First-principles data

## Na2HfO3 (C2/c)
r²SCAN results
net moment: 0.00 μB per atom

## rhombohedral manganese technetium fluoride MnTcF₆ (R3̄)
r²SCAN+U results
net moment: 0.25 μB per atom

## Hf5GaTe2 (I4/mcm)
r²SCAN+rVV10 results
net moment: 0.00 μB per atom

## SrHgO2 (P63/mmc)
r²SCAN results
net moment: 0.00 μB per atom

## rhombohedral (H₃O)₂Sr(SO₄)₂ (R3̄)
r²SCAN+rVV10 results
net moment: 0.00 μB per atom

## orthorhombic platinum titanium oxide PtTiO₄ (Imma)
r²SCAN results
net moment: 0.00 μB per atom

## tetragonal Hf₂Pd intermetallic (I4/mmm)
GGA-PBE results
net moment: 0.00 μB per atom

## tetragonal CeTh intermetallic (P4/nmm)
r²SCAN results
net moment: 0.00 μB per atom

## calcite (calcium carbonate)
optB86b-vdW results
net moment: 0.00 μB per atom

## CoSe (R3m)
r²SCAN results
net moment: 0.12 μB per atom

## NaYPb (P63/mmc)
r²SCAN results
net moment: 0.00 μB per atom

## hexagonal Sc₅Tl₃ intermetallic (P6₃/mcm)
GGA-PBE results
net moment: 0.00 μB per atom

## rhombohedral tantalum boride TaB₃ (R3̄m)
GGA-PBE results
net moment: 0.00 μB per atom

## tetragonal cesium gallium oxide CsGaO₂ (I4̄2d)
r²SCAN+U results
net moment: 0.00 μB per atom

## cubic terbium trihydride (TbH₃) (Fm3̄m)
GGA-PBE results
remark: 4f moments left out
net moment: 0.00 μB per atom

## InOsO4 (P21/c)
r²SCAN results
net moment: 0.00 μB per atom

## Ba2EuI4Cl2 (Cc)
GGA-PBE results
net moment: 0.78 μB per atom

## monoclinic cesium cobalt oxide Cs₂CoO₃ (C2/m)
HSE results
net moment: 0.00 μB per atom

## ScCoBe4 (Cmmm)
r²SCAN results
net moment: 0.14 μB per atom

## hexagonal potassium mercury sulfide K₆HgS₄ (P6₃mc)
HSEsol results
net moment: 0.00 μB per atom

## hexagonal uranium ruthenium antimonide URuSb (P6̄2m)
GGA-PBE results
net moment: 0.71 μB per atom

## Gd3AlO6 (Cmc21)
r²SCAN results
net moment: 0.70 μB per atom

## monoclinic potassium manganese oxide KMn₃O₆ (P2/m)
r²SCAN results
net moment: 0.00 μB per atom

## rhombohedral Y₂Co₃Ir intermetallic (R3̄m)
r²SCAN results
net moment: 0.00 μB per atom

## cubic ZrH₃(BH₄) (P4̄3m)
r²SCAN+D4 results
net moment: 0.00 μB per atom

## NaSrCrF6 (P21/c)
r²SCAN+U results
remark: the magnetic order is undecided
net moment: 0.33 μB per atom

## orthorhombic thallium mercury telluride Tl₄HgTe₃ (Ibam)
r²SCAN+rVV10 results
net moment: 0.00 μB per atom

## orthorhombic CsFe₄As₃P (Amm2)
r²SCAN results
net moment: 0.00 μB per atom

## rhombohedral cobalt aluminum chromium oxide CoAl₂CrO₆ (R3)
r²SCAN+U results
net moment: 0.00 μB per atom

## cubic Ni₃Al₇ intermetallic (Im3̄m)
r²SCAN results
net moment: 0.00 μB per atom

## tetragonal Hf₅CuAu₄ intermetallic (P4/n)
GGA-PBE results
net moment: 0.00 μB per atom

## ZnP4 (P41212)
r²SCAN results
net moment: 0.00 μB per atom